F-covered monoclinic ZrO2(-111), 18.0 F atoms/nm², reaction Zr(CH3)2* + 2 F* → Zr vacancy + ZrF2(CH3)2(g) at a top Zr atom (originally bonded to 6 F; already out on the surface, 6.4 Å from its lattice site), in a rebuilt form of the surface, 1.33 nm² cell; ωB97M-V//r2SCAN+rVV10 (remark: not checked against measurements; includes a rearrangement of the surface; the surface has many rebuilt forms, and lower ones may exist; the surface is metastable, as it has a lower form); etch product desorption energy 2.26 eV
interstitial N2 molecule in amorphous In-Ga-Zn oxide (In:Ga:Zn = 3:1:1), mean over sites beside voids; HISS + transition-state theory with r2SCAN prefactors (remark: a learned potential made the glass; not checked against measurements; a lower hop is often missed; one hop doesn't show how mobile it is); log₁₀(k/s⁻¹) of the lowest-barrier N2 migration hop at 100 °C, q = 0 -18.5; log₁₀(k/s⁻¹) of the lowest-barrier N2 migration hop at 250 °C, q = 0 -9.7; log₁₀(k/s⁻¹) of the lowest-barrier N2 migration hop at 400 °C, q = 0 -4.8